Computed values

compound; case; method; remark; pseudocubic short-axis length [Å]; intermediate pseudocubic lattice parameter [Å]; longest pseudocubic lattice parameter [Å]
P21/c HfO2 with 6.25% of the cations replaced by La and 6.25% by P; stress-free, one quasi-random Hf28La2P2O64 cell; r2SCAN+rVV10; not checked against measurements; 5.165; 5.165; 5.358
tetragonal (P42/nmc) HfO2 with Tm on 6.25% of the cation sites and compensating vacancies on 1.56% of the O sites; stress-free, one quasi-random Hf30Tm2O63 cell; LDA; not checked against measurements; 5.017; 5.025; 5.081
P21/c ZrO2 with 3.12% of the cations replaced by Ge and 3.12% by Ce; stress-free, one quasi-random Zr30GeCeO64 cell; HSE06; not checked against measurements; 5.154; 5.176; 5.356
P21/c HfO2 with La on 12.5% of the cation sublattice and compensating vacancies on 3.12% of the O sublattice, the dopants filling neighbouring cation planes in sequence, perpendicular to the a axis of the polar phase; stress-free, Hf28La4O62 cell; r2SCAN+rVV10; not checked against measurements; 5.172; 5.185; 5.345
Ca-doped monoclinic ZrO2 (P21/c) with Ca on 6.25% of cation sites and charge-compensating vacancies on 3.12% of O sites; clamped to the polar phase's (001) plane at +2% biaxial strain, in its own lowest orientation, one quasi-random Zr30Ca2O62 cell; r2SCAN; not checked against measurements; 5.185; 5.203; 5.344
antipolar HfO2 (Pbca) with Y at 6.25% of cation sites and 1.56% of O sites left vacant for charge compensation, dopants filling neighbouring cation planes sequentially, planes normal to c of the polar phase; stress-free, Hf30Y2O63 cell; LDA; -; 4.967; 5.028; 5.185
monoclinic (P21/c) Hf0.5Zr0.5O2 with Ti on 12.5% of the cation sites; clamped to the polar phase's (001) plane at -2% biaxial strain, in its own lowest orientation, one quasi-random Hf14Zr14Ti4O64 cell; PBEsol; not checked against measurements; 4.892; 5.121; 5.317
monoclinic (P21/c) HfO2 with Sc on 6.25% of the cation sites and P on 6.25% of the cation sites; stress-free, one quasi-random Hf28Sc2P2O64 cell; LDA; not checked against measurements; 5.079; 5.103; 5.270